Q: What does HSE06 ΔSCF on r2SCAN+rVV10 geometries give for a surface N atom (bonded to 2 H and Si, and to Hf of the adsorbate; donating an H bond to N; 0.1 Å above the adsorbate-free surface's top heavy atom; one of 2 alike) beside the adsorbed product of the step N-H* + N-HfCl3* → (N)2HfCl2* + HCl (earlier: HfCl4 binds at N-H and loses Cl as HCl) on β-Si3N4(0001) slab terminated by 6.0 NH2 and 6.0 NH per square nanometer of surface (at a coverage of 0.67/nm²) (remark: its lab check passed, but had no case like this; the product may have lower forms)?
A: The core-level N 1s binding energy (from the vacuum level of the adsorbate-free surface, calibrated to one measured line) is 402.64 eV and the core-level N 1s binding-energy shift (relative to the substrate's own line) is 2.21 eV.

Q: What does PBEsol ΔSCF on r2SCAN+rVV10 geometries give for an N atom (in C12H34HfN4; bonded to 2 C and Hf; one of 2 alike) of reacted Hf(NEtMe)4 (turned into C12H34HfN4 (with H2 from the slab, on O)) on α-cristobalite SiO2(101) surface with 4.9 single silanol groups per nm² (at a coverage of 0.61/nm²) (remark: its lab check passed, but had no case like this; other products may be lower)?
A: The core-level N 1s binding energy (from the vacuum level of the adsorbate-free surface, calibrated to one measured line) is 403.95 eV.

Q: What does PBEsol ΔSCF on r2SCAN+rVV10 geometries give for an N atom (bonded to N, and to Ru of the surface) of intact adsorbed N2O on Ru(0001), with a quarter layer of O in hcp hollows (2×2) (coverage 0.99 per nm²) (remark: at best metastable, as a reacted form is lower)?
A: The core-level N 1s binding energy (from the Fermi level, calibrated to one measured line) is 400.47 eV.

Task: estimate the HSE06 ΔSCF on r2SCAN+rVV10 geometries result for an N atom (in C2H6N; bonded to 2 C, and to Al of the surface) of reacted SiMe2(NMe2)2 (split into C4H12NSi (on Al and N) and C2H6N (on Al)) on pristine AlN(10-10) (at a coverage of 1.08/nm²) (remark: its lab check passed, but had no case like this; other products may be lower).
Answer: core-level N 1s binding energy (from the vacuum level of the adsorbate-free surface, calibrated to one measured line) 402.41 eV and core-level N 1s binding-energy shift (relative to the substrate's own line) 1.29 eV

Q: What does HSE06 ΔSCF on r2SCAN+rVV10 geometries give for an N atom (in C4H13HfN2; bonded to 2 C and Hf) of the adsorbed product of the step O-Hf(NMe2)3* → O-HfH(NMe2)2* + MeN=CH2 (earlier: Hf(NMe2)4 binds at O-H and loses NMe2 as HNMe2) on hydroxylated monoclinic HfO2(-111) surface (2.3 terminal OH/nm², 2.3 bridging OH/nm²) (at a coverage of 0.76/nm²) (remark: its lab check passed, but had no case like this; the product may have lower forms)?
A: The core-level N 1s binding energy (from the vacuum level of the adsorbate-free surface, calibrated to one measured line) is 402.74 eV.